{"compound": "CeS2 (cerium disulfide)", "space_group": "P4/nmm, #129", "system": "(100) slab, 16.0 Å thick layer", "method": "PBEsol", "ionization potential [eV]": 6.31}
{"compound": "Rb2PBr5", "space_group": "I4mm, #107", "system": "(100) slab, 15.4 Å thick layer", "method": "r2SCAN", "ionization potential [eV]": 6.01}
{"compound": "HfSnPtSe6", "space_group": "R3", "system": "sheet, 3 layers", "method": "r2SCAN+rVV10", "ionization potential [eV]": 6.06}
{"compound": "In7GaSe5S3", "space_group": "Pm, #6", "system": "free-standing 2D crystal, 2L", "method": "rVV10", "remark": "doubtful", "ionization potential [eV]": 5.75}
{"compound": "wolframite-type ScNbO4", "space_group": "P2/c", "system": "(110) surface, 11.0 Å film", "method": "PBEsol", "ionization potential [eV]": 6.57}
{"compound": "Pt3PdS8", "space_group": "R-3m, #166", "system": "free-standing 2D crystal, 2L", "method": "HLE17", "ionization potential [eV]": 7.57}
{"compound": "sphalerite-type cadmium selenide", "system": "(110) slab, 6.5 Å thick layer", "method": "PBEsol", "ionization potential [eV]": 5.61, "measured": "CdSe (phase not stated): ionisation energy = 6.62 eV (single crystal, (110) face, 1x1 surface)"}
{"compound": "KGaSe2", "space_group": "C2/c, #15", "system": "(001) slab, 5.4 Å thick layer", "method": "HISS", "ionization potential [eV]": 6.16}
{"compound": "InCuGa2O4", "space_group": "P-6m2, #187", "system": "(11-20) slab, 6.0 Å thick layer", "method": "PBEsol", "remark": "doubtful: the cells may differ in a second way, such as a distortion that only some of them made, so their differences needn't come from the stated change", "ionization potential [eV]": 4.82}
{"compound": "LiBaP", "space_group": "P-6m2, #187", "system": "(11-20) slab, 13.1 Å thick layer", "method": "WC", "ionization potential [eV]": 2.18}
{"compound": "BiSb2GaTe6", "space_group": "Cm", "system": "sheet, 3 layers", "method": "rVV10", "remark": "doubtful", "ionization potential [eV]": 4.96}
{"compound": "MgZnS2", "space_group": "Pnma, #62", "system": "(010) slab, 7.3 Å thick layer", "method": "HSE06", "remark": "doubtful: the cells may differ in a second way, such as a distortion that only some of them made, so their differences needn't come from the stated change", "ionization potential [eV]": 6.88}
{"compound": "AuTlBr4", "space_group": "C2/m", "system": "sheet, 1 layer", "method": "SG4", "ionization potential [eV]": 6.37}
{"compound": "MgZn4S4Se", "space_group": "Imm2, #44", "system": "(100) slab, 3.9 Å thick layer", "method": "HSEsol", "ionization potential [eV]": 6.64}
{"compound": "RbSrCl3", "space_group": "Pnma, #62", "system": "(001) slab, 15.2 Å thick layer", "method": "LDA", "ionization potential [eV]": 6.95}
{"compound": "GeAs2 (germanium diarsenide)", "space_group": "Pbam, #55", "system": "free-standing 2D crystal, 2L", "method": "TM", "ionization potential [eV]": 4.97}